crystal & space group & system & method & E_f [eV/atom] \\
\hline
CuNb2Te4 & P2_1/m & - & r2SCAN+rVV10 & -0.5 \\
PbAl2O4 & Ama2 & - & r2SCAN & -2.7 \\
BaLa5Se8 & I-4 & - & r2SCAN+rVV10 & -2.4 \\
BiMoO4 & Pna2_1 & - & r2SCAN & -1.8 \\
CaNbO4 & P-1 & - & r2SCAN & -2.9 \\
MgIn2GeN4 & Pc & - & r2SCAN+rVV10 & -0.5 \\
Ba3NiRuIrO9 & P-3m1 & - & r2SCAN & -2.0 \\
Sc5Sb2Te & Pnma & - & r2SCAN+rVV10 & -1.0 \\
Mg3ZnFe4P16O48 & P2 & - & r2SCAN+U & -2.4 \\
LaAuZnAs2 & P3m1 & - & r2SCAN & -0.8 \\
ZrTaN & P4/nmm & no spin & r2SCAN+rVV10 & -1.3 \\
lanthanum tantalum oxynitride (LaTaON2) & P1 & - & r2SCAN & -2.2 \\